amorphous In-Ga-O with In:Ga = 3:1, O atom (bonded to 2 In and 1 Ga; to 2 In and 2 Ga without the defect; 2.48 Å from the defect) at an O vacancy holding one H (charge -1; as H on metal; the missing O was bonded to 2 In and 1 Ga; nearest metals In at 2.0 Å, In at 2.0 Å, In at 3.4 Å, In at 3.4 Å and In at 3.5 Å) / r2SCAN (remark: not checked against measurements; a learned potential made the glass; metals trap two of the electrons, and in HSE06 such forms are almost never as stable as charge +1; without the cell's charged background, about 0.2 eV higher per unit of positive charge; with the core hole its sign may differ) / initial-state oxygen 1s core-electron binding energy minus its mean value in the film without defects: -0.24 eV / initial-state oxygen 1s core-electron binding energy minus that of the same atom without the defect: -0.66 eV
amorphous In-Ga-Zn oxide (In:Ga:Zn = 4:1:1), O atom (bonded to 2 In and 1 Ga; 3.76 Å from the defect) at an O vacancy (charge 0; the missing O was bonded to 1 In and 2 Ga; nearest metals Ga at 1.4 Å, In at 1.9 Å, Ga at 2.0 Å, In at 3.5 Å and In at 3.6 Å) / r2SCAN (remark: not checked against measurements; a learned potential made the glass; with the core hole its sign may differ) / initial-state oxygen 1s core-electron binding energy minus its mean value in the film without defects: -0.44 eV / initial-state oxygen 1s core-electron binding energy minus that of the same atom without the defect: -0.10 eV
Pd single atom on defective free-standing 1H-MoS2 monolayer with a seven-atom vacancy (1 Mo + its 6 S neighbours) / HSE06+rVV10 on r²SCAN+rVV10 geometries (remark: the same calculation in r2SCAN+rVV10 missed its lab check; the empty opening is metastable) / depth of the deepest binding site below the free-atom energy (positive if bound): 4.96 eV / ΔE at the most stable site, relative to an adatom on the defect-free sheet: -2.80 eV
aqueous cleavage of the Si-N bond of Si(OPO(OH)2)(OH)2-NHSiH3 (a cluster model of nitride in phosphoric acid) by OH⁻, 1 M etchant, 3 more waters treated explicitly, associative channel, distinct from the lowest-lying path found / ωB97M-V/SMD//B3LYP-D4 (remark: this method missed its lab check; ωB97M-V's Si-N barriers are far below those from measured etch rates) / Gibbs energy of activation at 25 °C taken as the largest increase from the reactants or any preceding minimum: 59.0 kJ mol⁻¹